Calculations on the reaction Hf(N(CH3)2)3(NH)* → Hf(N(CH3)2)3N* + H* on Hf/N-terminated HfN(100) with r²SCAN+rVV10//rev-vdW-DF2 (remark: the same calculation in rev-vdW-DF2 missed its lab check) yield an activation barrier from the adsorbed reactant of 1.64 eV.
With optB88-vdW//rev-vdW-DF2, we obtain for the dissociation of adsorbed NH3 into NH2* and H* on Ru(10-15) bearing 1.2 2,4-dimethylpentadienyl per nm² (1.69 nm² cell, dmpd: 2,4-dimethylpentadienyl) (remark: the same calculation in rev-vdW-DF2 missed its lab check on clean surfaces' barriers) an activation barrier from the adsorbed reactant of 0.98 eV and a reverse activation barrier from the separately adsorbed products of 1.51 eV.
With RPBE//rev-vdW-DF2, we obtain for the HfSi(210) surface reaction SiI3N(CH3)2* → SiI2N(CH3)2* + I* (Si-terminated slab, cell edges b < c < a) (remark: an adsorbate has partly split; it probably has a faster way to split; further bonds break past the saddle) an activation barrier from the adsorbed reactant of 0.13 eV.
Calculations on H2* → 2 H* on Si-terminated Mo3Si(110) at 8.9 Cl nm⁻² precoverage (supercell area of 1.35 nm²) with RPBE//rev-vdW-DF2 (remark: the saddle has no imaginary mode on a rigid slab; the saddle is mainly another motion than the bond's breaking) yield an activation barrier from the adsorbed reactant of 0.74 eV, a reverse activation barrier from the separately adsorbed products of 0.97 eV and an energy of the transition state relative to the gas-phase reactant of 0.75 eV.
Calculations on the surface reaction Ir(acac)(CO)* → Ir(acac)* + CO* at the Ir(100) surface (acac: acetylacetonate) with RPBE//rev-vdW-DF2 yield an activation barrier from the adsorbed reactant of 0.37 eV.
With optB88-vdW//rev-vdW-DF2, we obtain for the reaction MoCp(CO)2(NO)* → Mo(cyclo[CCHCHCHCH])(CO)2(NO)* + H* on Mo(111) (remark: the same calculation in rev-vdW-DF2 missed its lab check; an adsorbate's ring lies on the surface, and has nearly left its metal; the barrier may be too low, as DFT didn't follow the whole path; it probably has a faster way to split) an activation barrier from the adsorbed reactant of 1.03 eV.
With RPBE//rev-vdW-DF2, we obtain for the reaction Ni(CH2CHCH2)(Cp)* → Ni(CH2CHCH)(Cp)* + H* on Al/Ni-terminated NiAl(110) precovered with 2.1 CH3CH(CH2)CH3 per nm² (supercell area of 0.94 nm²) (remark: the reactant is unbound in this method, so this means little) an activation barrier from the adsorbed reactant of 1.50 eV.
Calculations on Al(CH3)2Cl* → Al(CH3)Cl* + CH3* on CH3-precovered (7.9 nm⁻²) Al/Rh-terminated RhAl(110) (supercell area of 1.01 nm²) with RPBE//rev-vdW-DF2 (remark: the reactant is unbound in this method, so this means little) yield an activation barrier from the adsorbed reactant of 3.78 eV.